DFT results

DFT-r2SCAN run on orthorhombic Pb5Se3Te2 (space group No. 71) finished: a-axis lattice constant = 4.466 Å, unit-cell edge length b = 6.341 Å, unit-cell edge length c = 22.34 Å, crystallographic density Dx = 8.019 g/cc, avg. NN distance rNN = 3.117 Å